Computed values

According to CCSD(T)//ωB97X-D3(BJ), the formation of the HfFCl2⁺/F⁻ ion pair in electron collisions with free HfF2Cl2 molecules (remark: not checked against measurements) has a thermodynamic energy threshold E_thr at 0 K of 11.44 eV. According to r2SCAN-D4//ωB97X-D3(BJ), the gas-phase dissociative ionization e⁻ + SiCl3(NMe2) → SiCl2(NMe2)⁺ + Cl + 2 e⁻ (remark: not checked against measurements) has a thermodynamic energy threshold E_thr at 0 K of 11.33 eV.